formula, case, theory, remark, result
solid Cr(tBu-amd)2(C5H7N2) (C5H7N2 has SMILES Cc1cc(C)[n-]n1), "molecular crystal, space group P21/c, 4 formula units per primitive cell", PBE0-D4//rev-vdW-DF2, the same calculation in rev-vdW-DF2 missed its lab check on differences between like compounds, "E_sub (no ZPE or thermal corrections) 117.3 kJ/mol; sublimation enthalpy at 298 K, estimated as the static lattice energy magnitude minus 2RT 112.4 kJ/mol; D4 London dispersion contribution to the sublimation energy (no vibrations) 137.4 kJ/mol"
clean W(110), "O atom (bonded to C and Si, and to W of the surface; one of 2 alike) of intact adsorbed Si(OEt)4, coverage 0.88 per nm²", r²SCAN+rVV10, "partly dissociated, with a bond stretched by over 18%; at best metastable, as a reacted form is lower", O–C bond length 1.44 Å; O–Si bond length 1.76 Å; O(adsorbate)-W(surface) bond distance 2.18 Å; height relative to the topmost heavy atom of the surface before adsorption 2.3 Å